Calculated properties

compound	space group	system	method	remark	result	measured
ordered AlSe<sub>0.5</sub>S<sub>0.5</sub>	No. 31	(100) slab, 7.5 Å thick layer	r2SCAN	-	CBM depth below vacuum 3.9 eV	-
WHfO<sub>4</sub>	No. 7	-	PBEsol	-	density of states N(E) averaged over approximately E<sub>F</sub> ± 0.4 eV 0.362 states/eV per atom	-
IrPtO4	Cmmm	(010) surface, 12.9 Å film	PBE	-	specific surface energy 1.1 J/m^2	-
Sn2PtSSe5	Cm	-	rev-vdW-DF2	doubtful	directionally averaged hole effective mass (harmonic mean) 0.439 m0	-
HfSeTe	No. 187	W replacing Hf (WHf) (next to 6 Se), substituted fraction x = 1/8	rev-vdW-DF2	-	substitution energy E<sub>sub</sub> 3.3 eV	-
praseodymium (Pr)	No. 225	-	revPBE	-	density of states N(E) averaged over approximately E<sub>F</sub> ± 0.2 eV 6.014 states/eV per atom; average band velocity magnitude at E<sub>F</sub> 1.511 10⁵ m/s; electron spin polarization in an energy window around E<sub>F</sub> 67.83 %; maximum site-projected spin moment 1.745 μB	Pr (α-dcph, P63/mmc): ordered moment = 0.36 μB (for Pr)
zinc-blende gallium nitride	No. 216	(110) slab, 11.3 Å thick layer	PBE	-	theoretical smallest direct gap 1.699 eV	bulk GaN (zincblende, F-43m): band gap = 3.3 eV (0 K)
vanadium disilicide (VSi<sub>2</sub>)	-	(0001) thin film, approximately 10 Å thick, with Mo on the outermost V sites	PBEsol	doubtful	work function φ 4.3 eV	-
potassium lanthanum fluoride (KLaF<sub>4</sub>)	No. 31	Ca replacing K (CaK), substituted fraction x = 1/4	PBEsol	-	substitution energy E<sub>sub</sub> 0.8 eV	-
PdTiSi<sub>2</sub>	No. 31	neutral Ti antisite on the Si site (TiSi) (next to 4 Pd, 4 Si and 3 Ti), relative to the pure elements, supercell of 32 atoms	PET-OMAD-S (machine-learned potential)	-	ΔE<sub>f</sub> -0.3 eV	-
zinc-blende Si<sub>0.5</sub>Ge<sub>0.5</sub>	-	-	BLYP	-	V/N 23 Å3/atom	-
Al<sub>2</sub>GaN<sub>3</sub>	No. 156	Sn replacing Al (SnAl) (site 2 of 2), substituted fraction x = 1/8	HSE06	doubtful	net magnetic moment of the simulation cell (spin only) 0.250 μB; maximum site-projected spin moment 0.034 μB	-